First-principles data

Zr5CuBi3 [P63/mcm], (10-10) surface; r2SCAN+rVV10; surface energy per unit area: 1.27 J/m^2
SrPt2Al2 intermetallic [I4/mmm, No. 139], (001) surface; r²SCAN; surface energy per unit area: 1.13 J/m^2
BaZnO2 (barium zinc oxide) [P3121, No. 152], (11-22) surface; r²SCAN; surface energy per unit area: 0.93 J/m^2
Nb2V intermetallic [I4/mmm, No. 139], (101) surface; r²SCAN; surface energy per unit area: 2.37 J/m^2
Cu1 La1 O1 Se1 [P4/nmm, No. 129], (001) surface; r²SCAN; surface energy per unit area: 0.73 J/m^2
YFe4Si2 [Pnnm], (010) surface; r²SCAN; surface energy per unit area: 2.03 J/m^2
CaZn2P2 (calcium zinc phosphide) [P-3m1, No. 164], (0001) surface; r²SCAN; surface energy per unit area: 0.57 J/m^2
BaCu2S2 (barium copper sulfide) [I41/amd, No. 141], (001) surface; r²SCAN; surface energy per unit area: 0.37 J/m^2